We ran r2SCAN+rVV10 on an unsupported 6-cation-layer Hf0.5Zr0.5O2 (001) slab cleaved from the monoclinic P21/c phase (alternating Hf and Zr planes, 1×2 supercell, clean surfaces) (remark: not checked against measurements) and found that its effective coordination number in cation layer 1 (counted from the surface, mean of both faces) is 4.9, its effective coordination number in cation layer 2 (counted from the surface, mean of both faces) is 6.5 and its effective coordination number in cation layer 3 (counted from the surface, mean of both faces) is 6.7.
When a free-standing (111) film of 5 cation layers cut from cubic (fluorite, Fm-3m) CeO2 (with 7 H2O taken up on each face per 51 Å² cell) is calculated with r2SCAN+rVV10 (remark: not checked against measurements), the effective coordination number in cation layer 1 (counted from the surface, mean of both faces) is 7.3, the effective coordination number in cation layer 2 (counted from the surface, mean of both faces) is 8.0 and the effective coordination number in cation layer 3 (counted from the surface, mean of both faces) is 8.0.
We ran r2SCAN+rVV10 on a free-standing (100) film of 6 cation layers cut from non-polar orthorhombic (Pbcn) HfO2 (indexed on a 4.9 × 5.7 × 5.2 Å cell, at +1.5% biaxial strain, bare) (remark: not checked against measurements) and found that its effective coordination number in cation layer 1 (counted from the surface, mean of both faces) is 4.6, its effective coordination number in cation layer 2 (counted from the surface, mean of both faces) is 5.9 and its effective coordination number in cation layer 3 (counted from the surface, mean of both faces) is 5.9.
We ran r2SCAN+rVV10 on a free-standing (0001) film of 3 cation layers cut from wurtzite (P63mc) AlN (2×2 cell, with 3 × (OH⁻ added on the positive face and H⁺ added on the negative face) per 33 Å² cell) (remark: not checked against measurements) and found that its effective coordination number in cation layer 1 (counted from the polarization's positive face) is 4.4, its effective coordination number in cation layer 2 (counted from the polarization's positive face) is 4.0 and its effective coordination number in cation layer 3 (counted from the polarization's positive face) is 3.9.
When a substrate-free ZrO2 film 8 cation layers thick, cut parallel to the (100) plane of the tetragonal P42/nmc crystal (indices based on a 3.6 × 3.6 × 5.2 Å unit cell, F substituted for 3 O per 37 Å² on each face, 2 F per O removed) is calculated with r2SCAN+rVV10 (remark: not checked against measurements; it may have no barrier to the lower form; only metastable), the effective coordination number in cation layer 1 (counted from the face with the higher vacuum level) is 5.6, the effective coordination number in cation layer 2 (counted from the face with the higher vacuum level) is 6.7, the effective coordination number in cation layer 3 (counted from the face with the higher vacuum level) is 6.5, the effective coordination number in cation layer 4 (counted from the face with the higher vacuum level) is 6.6, the effective coordination number in cation layer 5 (counted from the face with the higher vacuum level) is 6.8 and the effective coordination number in cation layer 6 (counted from the face with the higher vacuum level) is 7.1.
When free-standing rs-MgO(110) (bulk space group Fm-3m, thickness of 10 cation layers) (2×2 supercell, 1 NH3 adsorbed on each surface per 50 Å² cell) is calculated with r2SCAN+rVV10 (remark: not checked against measurements), the effective coordination number in cation layer 1 (counted from the surface, mean of both faces) is 4.2, the effective coordination number in cation layer 2 (counted from the surface, mean of both faces) is 5.9, the effective coordination number in cation layer 3 (counted from the surface, mean of both faces) is 6.0, the effective coordination number in cation layer 4 (counted from the surface, mean of both faces) is 6.0 and the effective coordination number in cation layer 5 (counted from the surface, mean of both faces) is 6.0.
We ran r2SCAN+rVV10 on a freestanding (001) film of orthorhombic TiO2 (brookite, space group Pbca) with a thickness of 3 cation layers (bare slab, Miller indices for a 9.2 × 5.4 × 5.1 Å cell) (remark: not checked against measurements; it may have no barrier to the lower form; only metastable) and found that its effective coordination number in cation layer 1 (counted from the surface, mean of both faces) is 4.3 and its effective coordination number in cation layer 2 (counted from the surface, mean of both faces) is 5.9.
When a free-standing (110) film of 11 cation layers cut from zinc blende (F-43m) GaN (bare slab, Miller indices for a 4.5 × 4.5 × 4.5 Å cell) is calculated with r2SCAN+rVV10 (remark: not checked against measurements), the effective coordination number in cation layer 1 (counted from the surface, mean of both faces) is 3.0, the effective coordination number in cation layer 2 (counted from the surface, mean of both faces) is 4.0, the effective coordination number in cation layer 3 (counted from the surface, mean of both faces) is 4.0, the effective coordination number in cation layer 4 (counted from the surface, mean of both faces) is 4.0, the effective coordination number in cation layer 5 (counted from the surface, mean of both faces) is 4.0 and the effective coordination number in cation layer 6 (counted from the surface, mean of both faces) is 4.0.
When the 8-cation-layer α-Al2O3(0001) slab (corundum, R-3c) in vacuum (orientation given for a 4.8 × 4.8 × 13.0 Å bulk cell, each surface carrying 2 adsorbed H2O per 20 Å²) is calculated with r2SCAN+rVV10 (remark: not checked against measurements), the effective coordination number in cation layer 1 (counted from the surface, mean of both faces) is 4.8, the effective coordination number in cation layer 2 (counted from the surface, mean of both faces) is 5.8, the effective coordination number in cation layer 3 (counted from the surface, mean of both faces) is 5.8 and the effective coordination number in cation layer 4 (counted from the surface, mean of both faces) is 5.8.